Simulation summary

[RPBE on rescaled r²SCAN geometries] rhombohedral bismuth (Bi) in R3̄m, cleavage along the (112̄0) plane, A7 lattice, split between adjacent planes of atoms spaced 2.27 Å apart (remark: not checked against measurements): unrelaxed work of separation (both surfaces combined) = 0.967 J/m², ideal cleavage strength (rigid separation, estimated at the opening where the r2SCAN stress peaks) = 6.22 GPa
[RPBE on rescaled r²SCAN geometries] tetragonal zirconium trialuminide (ZrAl₃) in I4/mmm, cleavage along the (110) plane, D023, cleavage bisecting one atomic plane between the two sides, Al-terminated both halves (remark: not checked against measurements; this cut was chosen for its relaxed work, and a flat one may break fewer bonds): unrelaxed work of separation (both surfaces combined) = 3.30 J/m², ideal cleavage strength (rigid separation, estimated at the opening where the r2SCAN stress peaks) = 21.3 GPa
[r²SCAN+rVV10 on r²SCAN geometries] ZrSi2 in Cmcm, cleavage on the (010) plane, C49 structure, axes c < a < b, cut between atomic planes 1.53 Å apart, with Si outermost on both sides (remark: not checked against measurements): unrelaxed work of separation (both surfaces combined) = 4.34 J/m², ideal cleavage strength (rigid separation, estimated at the opening where the r2SCAN stress peaks) = 30.0 GPa